When a substitutional selenium impurity at the bromine site (SeBr) in ScIBr (P21/m, no. 11) (site fraction 1/8) is calculated with LDA (remark: doubtful: it includes the strain energy of another functional's geometry), the substitution energy is 0.12 eV. We ran GAM on a (110) film of IrTaTi2 (roughly 9 angstroms thick) and found that its work function φ is 4.13 eV. When the (101) surface of RuCuAl4 (P4/mmm) (13.4 Å film) is calculated with r²SCAN (remark: doubtful: the k-mesh, or the interpolation on it, may be too coarse), the density of states N(E) averaged over approximately E_F ± 0.2 eV is 0.462 states/eV per atom. We ran PBEsol on PdIr2Fe (R3m, no. 160) and found that its softest optical mode frequency at q = 0 (negative if unstable) is 73.10 cm-1. When the (110) facet of Cd2OSe (I-42d, no. 122) (3.9 Å thick) is calculated with HSE06, the mean nearest-neighbour distance is 2.207 Å, the z_max − z_min of the slab's atomic positions is 3.162 Å and the closest atom–atom distance is 2.090 Å. When the (11-20) surface of AgCu3Ni2Sn2 (R-3m) (6.4 Å film) is calculated with LDA (remark: doubtful), the density of states N(E) averaged over approximately E_F ± 0.2 eV is 0.445 states/eV per atom. We ran HSE06 on a neutral gold-on-calcium antisite defect (AuCa) in SnAuLaCa (F-43m, no. 216) (pure-element reservoirs, 32-atom supercell) (remark: doubtful: it includes the strain energy of another functional's geometry) and found that its formation energy E_f is 1.37 eV. We ran PBEsol on a (110) film of Al2Ni2PtRu (~8 Å thick, outermost Al replaced by Cu) and found that its mean nearest-neighbour distance is 2.434 Å, its height difference Δz between the highest and lowest atoms is 5.935 Å and its minimum distance d_min from a substitution site to any atom in the rest of the slab is 2.420 Å.